Simulation summary

DFT (r2SCAN) predicts that Ga2Zn4La (Cmmm) (P = 5 GPa) has a lattice parameter a of 4.161 Å, a lattice constant b of 13.86 Å, a length of lattice vector c of 4.132 Å, a crystal density of 7.524 g/cm^3 and a mean distance to the closest neighbouring atom of 2.591 Å.

DFT (r2SCAN) predicts that Sr3Pb3N2Bi2 (P-3m1) (P = 4 GPa) has a lattice parameter a of 6.952 Å, a length of lattice vector c of 12.33 Å, a crystal density of 8.563 g/cm^3, a mean distance to the closest neighbouring atom of 2.647 Å, a minimum first-shell distance around Sr of 2.482 Å and a longest Sr–X distance (X = first-shell neighbor) of 2.530 Å.

DFT (r2SCAN) gives VNbCu2O6 (R3) a lattice parameter a of 5.090 Å, a length of lattice vector c of 14.15 Å, a crystal density of 5.758 g/cm^3, a mean distance to the closest neighbouring atom of 1.891 Å, a minimum first-shell distance around Cu of 2.049 Å and a longest Cu–X distance (X = first-shell neighbor) of 2.292 Å.

DFT-PBEsol predicts that Cu2NbTi3 (P4/mmm) has a lattice parameter a of 3.158 Å, a length of lattice vector c of 8.975 Å, a crystal density of 6.745 g/cm^3, a mean distance to the closest neighbouring atom of 2.674 Å, a minimum first-shell distance around Ti of 2.637 Å and a longest Ti–X distance (X = first-shell neighbor) of 3.158 Å.

DFT (r2SCAN) predicts that Ga3ScC3 (P6_3/mmc) has a lattice parameter a of 3.368 Å, a length of lattice vector c of 17.20 Å, a crystal density of 5.702 g/cm^3 and a mean distance to the closest neighbouring atom of 2.087 Å.

r²SCAN+rVV10 predicts that NbHfSe4 (P-3m1) has a lattice parameter a of 3.632 Å, a length of lattice vector c of 24.83 Å, a crystal density of 6.875 g/cm^3 and a mean distance to the closest neighbouring atom of 2.635 Å.

r²SCAN+rVV10 gives Pb4Cd2O4BrCl3 (P1) a lattice parameter a of 6.446 Å, a lattice constant b of 7.006 Å, a length of lattice vector c of 7.647 Å, a crystal density of 7.099 g/cm^3, a mean distance to the closest neighbouring atom of 2.368 Å and a minimum first-shell distance around O of 2.144 Å.

DFT-PBEsol gives Cr2Zr2CN3 (Imm2) (FM) a lattice parameter a of 2.984 Å, a lattice constant b of 11.32 Å, a length of lattice vector c of 4.899 Å, a crystal density of 6.830 g/cm^3 and a mean distance to the closest neighbouring atom of 2.012 Å.

DFT-PBEsol predicts that CdHg2ZnTe4 (R3m) has a lattice parameter a of 4.528 Å, a length of lattice vector c of 44.38 Å, a crystal density of 6.887 g/cm^3 and a mean distance to the closest neighbouring atom of 2.746 Å.

DFT (r2SCAN) predicts that Ni2AgSn (Ama2) (at 4 GPa) has a lattice parameter a of 4.376 Å, a lattice constant b of 9.632 Å, a length of lattice vector c of 5.373 Å, a crystal density of 10.09 g/cm^3 and a mean distance to the closest neighbouring atom of 2.581 Å.

DFT (r2SCAN) gives SnSi7C2Ge6 (R3m) (biaxial ε∥ = +1.6%, (0001) plane) a lattice parameter a of 3.845 Å, a length of lattice vector c of 73.97 Å, a crystal density of 4.077 g/cm^3, a mean distance to the closest neighbouring atom of 2.244 Å, a minimum first-shell distance around Ge of 2.367 Å and a longest Ge–X distance (X = first-shell neighbor) of 2.646 Å.

DFT-PBEsol gives ZnPd3Y2Si4 (P-4m2) a lattice parameter a of 4.068 Å, a length of lattice vector c of 10.11 Å, a crystal density of 6.699 g/cm^3 and a mean distance to the closest neighbouring atom of 2.539 Å.

r²SCAN+rVV10 predicts that Nb2SSeTe2 (P3m1) (biaxial ε∥ = +0.5%, (0001) plane) has a lattice parameter a of 3.566 Å, a length of lattice vector c of 26.70 Å, a crystal density of 6.237 g/cm^3, a mean distance to the closest neighbouring atom of 2.630 Å, a minimum first-shell distance around Se of 2.591 Å and a longest Se–X distance (X = first-shell neighbor) of 2.591 Å.

DFT-PBEsol gives Co4Au5 (I4/mmm) (spins alternating (001) planes) a lattice parameter a of 8.130 Å, a length of lattice vector c of 3.902 Å, a crystal density of 15.72 g/cm^3 and a mean distance to the closest neighbouring atom of 2.600 Å.

DFT (r2SCAN) gives La2Pd3Au4 (Fmmm) a lattice parameter a of 5.487 Å, a lattice constant b of 9.402 Å, a length of lattice vector c of 13.98 Å, a crystal density of 12.75 g/cm^3, a mean distance to the closest neighbouring atom of 2.850 Å and a minimum first-shell distance around La of 3.164 Å.

Experiment gives GdMg2 (Fd-3m) a = 8.55 Å (C15). DFT-PBEsol gives GdMg2 (Fd-3m) a lattice parameter a of 8.507 Å, a crystal density of 4.441 g/cm^3 and a mean distance to the closest neighbouring atom of 3.181 Å.

DFT (r2SCAN) predicts that Zn2PtY3 (P-3m1) has a lattice parameter a of 4.977 Å, a length of lattice vector c of 6.140 Å, a crystal density of 7.471 g/cm^3 and a mean distance to the closest neighbouring atom of 3.011 Å.

DFT-PBEsol gives Fe3MnSi4 (R3) a lattice parameter a of 6.271 Å, a length of lattice vector c of 7.689 Å, a crystal density of 6.370 g/cm^3, a mean distance to the closest neighbouring atom of 2.268 Å, a minimum first-shell distance around Fe of 2.264 Å and a longest Fe–X distance (X = first-shell neighbor) of 2.740 Å.

DFT (r2SCAN) predicts that Sn3Pb4Te7 (R3m) (biaxial ε∥ = -1.2%, (0001) plane) has a lattice parameter a of 4.511 Å, a length of lattice vector c of 79.49 Å, a crystal density of 7.390 g/cm^3, a mean distance to the closest neighbouring atom of 3.207 Å, a minimum first-shell distance around Pb of 3.239 Å and a longest Pb–X distance (X = first-shell neighbor) of 3.259 Å.

hybrid DFT (HSE06) gives Ag2YGaGeO6 (C2) (at 6 GPa) a lattice parameter a of 5.266 Å, a lattice constant b of 9.176 Å, a length of lattice vector c of 5.989 Å, a crystal density of 6.232 g/cm^3, a mean distance to the closest neighbouring atom of 1.974 Å and a minimum first-shell distance around Ge of 1.870 Å.

Experiment gives SnSrP2O8 (C2/c) a density of 4.146 g/cm³ (single crystal, 298 K, X-ray density, single-crystal X-ray diffraction). hybrid DFT (HSE06) predicts that SnSrP2O8 (C2/m) has a lattice parameter a of 8.159 Å, a lattice constant b of 5.250 Å, a length of lattice vector c of 7.565 Å, a crystal density of 4.066 g/cm^3, a mean distance to the closest neighbouring atom of 1.651 Å and a lattice parameter β (conventional cell) of 92.74 °.

DFT (r2SCAN) predicts that Sn3Fe2La9 (P-3m1) has a lattice parameter a of 7.358 Å, a length of lattice vector c of 9.044 Å, a crystal density of 6.727 g/cm^3 and a mean distance to the closest neighbouring atom of 2.822 Å.

When unstrained Ac2O3 (hexagonal La2O3 type, P-3m1) is measured, the density is 9.19 g/cm³ (X-ray diffraction). When unstrained Ac2O3 (hexagonal, P-3m1) is measured, a = 4.08, c = 6.3 Å. hybrid DFT (HSE06) predicts that Ac2O3 (actinium(III) oxide) (P-3m1) (biaxial ε∥ = -3%, (0001) plane) has a lattice parameter a of 3.954 Å, a length of lattice vector c of 6.545 Å, a crystal density of 9.406 g/cm^3, a mean distance to the closest neighbouring atom of 2.481 Å, a minimum first-shell distance around O of 2.402 Å and a longest O–X distance (X = first-shell neighbor) of 2.798 Å.

DFT (r2SCAN) gives Pb4S2SeTe (R-3m) (R-3m order with 40% unlike pairs) a lattice parameter a of 4.360 Å, a length of lattice vector c of 42.66 Å, a crystal density of 7.800 g/cm^3 and a mean distance to the closest neighbouring atom of 3.047 Å.